{"compound": "chlorine-terminated silicon (111) surface with one Cl on each topmost atom", "system": "one impact of a neutral 25 eV Ar atom, θ = 0°, impact point 0.1 Å from the uppermost Si atom, impact parameter 0.10 Å to an Cl at +2.1 Å and 0.10 Å to an Si at 0 Å relative to the top, Ts = 0 K, depth positive below the highest host atom, negative above", "method": "r²SCAN molecular dynamics", "remark": "one trajectory, not a mean", "kinetic energy of the slab (at 68.8 fs) [eV]": 15.57, "kinetic energy of the slab (at 97.2 fs) [eV]": 9.44, "kinetic energy of the slab (at 128.1 fs) [eV]": 3.15, "kinetic energy of the slab (at 170.1 fs) [eV]": 3.29, "kinetic energy of the slab (at 506.1 fs) [eV]": 1.95}
{"compound": "the gas-phase ion-pair formation e⁻ + SiF2(OtBu) → SiF2⁻ + OtBu⁺ (rearranged) + e⁻", "method": "CCSD(T)//ωB97X-D3(BJ)", "remark": "not checked against measurements", "thermochemical threshold energy at 0 K [eV]": 8.66}
{"compound": "sphalerite ZnTe", "system": "B replacing Zn, charge +1, defect conc. 1E20 cm-3, w/o free-carrier scattering", "method": "HSE06 (partly with r²SCAN force constants) + T-matrix and Boltzmann transport", "remark": "the same calculation in r2SCAN missed its lab check on dopants that give free carriers; the defect's scattering is probably a little low", "reduction of the lattice thermal conductivity at 300 K [%]": 23, "added thermal resistivity at 300 K [m K/kW]": 17}
{"compound": "tetragonal SrTiO3", "system": "iridium atom occupying a titanium lattice site (IrTi), charge 0, spin 1/2, about C1 symmetry, nucleus: Ti with 6 O at 1.88 to 2.03 Å, 3.91 Å from the atom with the most spin, mean of 2 alike", "method": "PBEsol on HSE06 geometries", "remark": "some of the distortion may be the host's own", "net spin on the atom (in its Voronoi cell) [electrons]": 0.005}
{"compound": "hydroxylated monoclinic HfO2(001) (bridging OH density 7.6 nm⁻²)", "system": "band of the Hf-O stretch of OH bonded to three Hf (the lower in wavenumber of 2 such; one mode per cell) at the reacting site before the step O-H* + O-HfCl3* → (O)2HfCl2* + HCl (earlier: HfCl4 binds at O-H and loses Cl as HCl; one surface proton had also moved), supercell cross-section 1.1 nm²", "method": "rev-vdW-DF2", "remark": "not checked against measurements; less sure, as it couples to atoms that were held", "infrared intensity (per cell, field normal to the surface) [km/mol]": 0.8}
{"compound": "reaction Al(CH3)2Cl* → Al(CH3)Cl* + CH3* on Al-terminated γ-TiAl(110) precovered with 3.7 CH3CH(CH3)O per nm²", "system": "cell cross-section 1.37 nm^2", "method": "r²SCAN+rVV10//rev-vdW-DF2", "remark": "the same calculation in rev-vdW-DF2 missed its lab check on clean surfaces' barriers; an adsorbed state may be short-lived; the layer rearranges into a higher form than its reference, and a lower one may exist; the search may have missed a lower arrangement of the layer; no saddle, as the path falls straight to the products; the slab's lower magnetic state isn't used", "energy of the proposed path's top above the adsorbed reactant [eV]": 0.03}
{"compound": "the aqueous cleavage of the Ge-O bond of Ge(OH)3-OSiH3 (a cluster model of SiGe's oxide) by HF", "system": "1 further explicit water, etchant at 1 mol/L, associative path", "method": "ωB97M-V/SMD//B3LYP-D4", "remark": "this method missed its lab check", "Gibbs energy barrier at 25 °C (largest rise from the reactants or any minimum reached first) [kJ/mol]": 45.0, "log10 of the Eyring rate per bond in s⁻¹ (25 °C, 1 mol/L of etchant)": 4.9, "log10 of the second-order Eyring rate constant per bond in L mol⁻¹ s⁻¹ (25 °C, dilute limit)": 4.9}
{"compound": "bare rutile SnO2(110)", "system": "ordered monolayer of the thiol C11H24S (R-SH → RS* + H*, R = undecyl, H* on a surface anion), 2.33 molecules per nm², 1 per cell", "method": "BEEF-vdW on rev-vdW-DF2 geometries", "remark": "not checked against measurements; sensitive to the slab's thickness", "reaction energy per molecule (from the uncoated surface and the gas, negative if favourable) [eV]": -2.25}